Calculated properties

Q: What does LAK on r2SCAN geometries give for a Ga atom (bonded to 4 O; 3.60 Å from the defect) at interstitial H (charge -1; as a hydroxyl; nearest metals Ga at 2.3 Å, Zn at 2.5 Å, Zn at 2.6 Å, In at 3.0 Å and Zn at 3.1 Å) in amorphous InGaZnO4 (cooled at 3 K/ps) (remark: such values missed their lab check; a learned potential made the glass; it may ionize in a larger cell; metals trap two of the electrons, and in HSE06 such forms are almost never as stable as charge +1)?
A: The NQCC C_Q for Ga-71 is 20.2 MHz.